Q: What does r2SCAN+rVV10 give for Ti(NMe2)4 adsorbed on Si0.5Ge0.5(100)-(2×1), with one H on each dimer atom (not dissociated, surface concentration 0.82E14 cm-2) (remark: one random arrangement of the alloy)?
A: The closest nonbonded contact between adsorbate Ti and surface H is 3.17 Å and the largest Δr(Ti–N) upon adsorption is 0.017 Å.